Simulation summary

| Formula | Symmetry | System | Method | Remark | Result |
|---|---|---|---|---|---|
| HfO2 | Pca21 | In on Hf's site, charge -2, spin 1/2, about C1 symmetry, nucleus: O with 3 Hf at 2.05 to 2.14 Å, 2.55 Å from the atom with the most spin | r2SCAN on HSE06 geometries | this charge is never the stable one; the electron may be partly the host's own | ¹⁷O quadrupole coupling constant -1.02 MHz; Voronoi spin population of the atom 0.052 electrons |
| the aqueous oxidation of the Si-Si bond of SiH-Si at a corner of a ten-atom cage cut from silicon and capped with H, as on a (111) face (a cluster model of silicon) by H2O2 with HF | - | 3 further explicit waters, etchant at 1 mol/L, its parts already together, one-step oxidation | r2SCAN-D4/SMD//B3LYP-D4 | this method missed its lab check | ΔG‡(25 °C, largest rise from reactants or any earlier minimum) 84.3 kJ mol⁻¹; lg(k/s⁻¹) per bond from Eyring theory at 25 °C and c(preassociated etchant) = 1 mol/L -2.0 |
| Ta(110) (clean surface) | - | surface Ta atom (bonded to H and 10 Ta, and to C and N of the adsorbate; 0.1 Å above the adsorbate-free surface's top heavy atom) beside reacted SiMe2(NMe2)2 (split into C4H12NSi (on Ta), C2H5N (on Ta) and H (on Ta)), adsorption density 0.81 nm⁻² | r2SCAN on r2SCAN+rVV10 geometries | other products may be lower | atoms-in-molecules (AIM) charge on Ta in the ground state 0.30 e; Bader charge of Ta with the core hole (hole charge included) -0.41 e |
| gaseous SnCl3(OCH2CF3) | - | name: trichloro(2,2,2-trifluoroethoxo)tin | binary-encounter-Bethe (BEB) theory on G0W0 levels//ωB97X-D3(BJ) | this method missed its lab check | σ_max (total electron-impact ionization) 21.3 Å² |
| V_O in a-In-Ga-Zn-O (In:Ga:Zn = 2:1:3) | - | mean across sites | DD-PBE0 | a learned potential made the glass; not checked against measurements; leaves out sites that trap nothing, so probably too deep for the whole film; some of its traps are shallow in r2SCAN, and may ionise in a larger cell | (0/+2) defect level below the bottom of the conduction band 0.02 eV |
| amorphous In-Ga-Zn oxide (In:Ga:Zn = 1:3:2) | - | Ga atom (bonded to 5 O; 3.31 Å from the defect) at interstitial H (charge +1; as a hydroxyl; nearest metals Ga at 2.4 Å, Ga at 2.5 Å, Ga at 2.5 Å, Zn at 2.6 Å and In at 3.1 Å) | DFT (r2SCAN) | not checked against measurements; a learned potential made the glass; without the cell's charged background, about 0.2 eV higher per unit of positive charge; with the core hole its sign may differ | initial-state ΔBE(Ga 1s) vs. the Ga mean in the defect-free film 0.16 eV; initial-state ΔBE(Ga 1s) vs. the same atom without the defect 0.22 eV |
| In2Te3 bilayer (α-In2Se3 type) with the upper layer fourfold side down on the lower layer fourfold side up, sliding from AcBbA BcCaB to AcBbA CaAbC | - | stacking listed bottom to top, anions in uppercase | rev-vdW-DF2 | not checked against measurements | 2D elastic coefficient C11 for an individual layer 52.7 N/m; 2D elastic coefficient C12 for an individual layer 21.8 N/m |
| first intermediate in the aqueous cleavage of the Si-O bond of Si(OH)2F-OH by acid hydrolysis with H3O⁺ | - | 3 further explicit waters, etchant at 1 mol/L, associative path; at this point: adduct | ωB97M-V/SMD//B3LYP-D4 | - | Si–O(leaving group) Wiberg bond index 0.65; IAO atomic charge at the Si centre 1.94 e; IAO atomic charge on the departing O atom -0.85 e |